Compound & Space group & Case & Method & Only thermodynamically stable charge state [e] \\
\hline
zinc-blende GeSi & F-43m & Zr on Si's site & DD-RSH-CAM & 0.00 \\